Computed values

rutile titanium(IV) oxide, titanium–oxygen divacancy (VTi–VO), charge -1, spin 1/2, about C1 symmetry, nucleus: Ti with 6 O at 1.84 to 2.15 Å, 3.23 Å from the atom with the most spin; DFT-HSE06 (remark: this charge is never the stable one); principal titanium-47 hyperfine parameter closest to zero 0.40 MHz; intermediate-magnitude principal value of the ⁴⁷Ti hyperfine tensor 0.72 MHz; largest-magnitude principal value of the ⁴⁷Ti hyperfine tensor 0.88 MHz; core-polarization contribution to the ⁴⁷Ti isotropic hyperfine coupling -0.06 MHz